Task: estimate the r²SCAN+U result for Ba₂FeInO₅ (space group Cmc2₁).
Answer: VB1–VB2 splitting in the spin channel of the VBM 0.00 eV

Task: estimate the r2SCAN result for Li₄BiCuO₆ (space group C2).
Answer: VB1–VB2 splitting in the spin channel of the VBM 0.00 eV

Q: What does r²SCAN+rVV10 give for Li₂UI₆ (space group P-31c)?
A: The VB1–VB2 splitting in the spin channel of the VBM is 0.00 eV.

Q: What does r²SCAN+rVV10 give for Tl₄Ce₃PuSe₈ (space group R-3m)?
A: The VB1–VB2 splitting in the spin channel of the VBM is 0.00 eV and the absolute VBM↑–VBM↓ separation is 0.66 eV.

Task: estimate the r²SCAN+U result for Ba₇CuFe₆F₃₄ (space group C2/m).
Answer: VB1–VB2 splitting in the spin channel of the VBM 0.68 eV and absolute VBM↑–VBM↓ separation 0.82 eV

Task: estimate the r2SCAN result for Al₂VS₄ (space group C2/m).
Answer: VB1–VB2 splitting in the spin channel of the VBM 0.12 eV

Task: estimate the r²SCAN+U result for Li₆V₂O₇ (space group P-1).
Answer: VB1–VB2 splitting in the spin channel of the VBM 0.00 eV

Task: estimate the r²SCAN+U result for Li2PbMnF6 (space group R3).
Answer: VB1–VB2 splitting in the spin channel of the VBM 0.02 eV

Q: What does r2SCAN give for NaLa₂IrO₆ (space group P2₁/c)?
A: The VB1–VB2 splitting in the spin channel of the VBM is 0.00 eV.

Task: estimate the r2SCAN result for BaCaCoN₂ (space group C2/m).
Answer: VB1–VB2 splitting in the spin channel of the VBM 0.47 eV

Q: What does r²SCAN+U+rVV10 give for (NH4)2CrCl5·H2O (space group Pnma)?
A: The VB1–VB2 splitting in the spin channel of the VBM is 0.00 eV.

Task: estimate the r2SCAN result for Mn₂Ti₃S₈ (space group C2/m).
Answer: VB1–VB2 splitting in the spin channel of the VBM 0.15 eV

Task: estimate the r²SCAN+U result for hübnerite (manganese tungstate).
Answer: VB1–VB2 splitting in the spin channel of the VBM 0.00 eV

Task: estimate the r2SCAN result for Ba₂NpZrO₆ (space group C2/m).
Answer: VB1–VB2 splitting in the spin channel of the VBM 0.00 eV

Q: What does r²SCAN+rVV10 give for K₂Y₂USe₆ (space group C2/m)?
A: The VB1–VB2 splitting in the spin channel of the VBM is 0.00 eV.

Q: What does r2SCAN give for CaCuGeO₄·H₂O (space group P2₁/c)?
A: The VB1–VB2 splitting in the spin channel of the VBM is 0.00 eV.

Q: What does r2SCAN give for Sr₂AgWO₆ (space group C2/m)?
A: The VB1–VB2 splitting in the spin channel of the VBM is 0.37 eV.

Task: estimate the r2SCAN result for Na₃Np₂MoN₆ (space group C2/m).
Answer: VB1–VB2 splitting in the spin channel of the VBM 0.09 eV

Task: estimate the r²SCAN+U result for Na₃Sc₂MoO₆ (space group C2/m).
Answer: VB1–VB2 splitting in the spin channel of the VBM 0.02 eV

Q: What does r²SCAN+U+rVV10 give for K2MnBr4 (space group P21/m)?
A: The VB1–VB2 splitting in the spin channel of the VBM is 0.00 eV.

Task: estimate the r²SCAN+U result for Ba₂CoInO₅ (space group P2₁).
Answer: VB1–VB2 splitting in the spin channel of the VBM 0.00 eV

Task: estimate the r²SCAN+U result for CsLiUCl6 (space group P312).
Answer: VB1–VB2 splitting in the spin channel of the VBM 0.00 eV and absolute VBM↑–VBM↓ separation 1.53 eV

Q: What does r²SCAN+U give for Ba₂NiF₆ (space group P-3m1)?
A: The VB1–VB2 splitting in the spin channel of the VBM is 0.01 eV.

Q: What does r²SCAN+U give for CaFeZrNbO7 (space group Cc)?
A: The VB1–VB2 splitting in the spin channel of the VBM is 0.00 eV.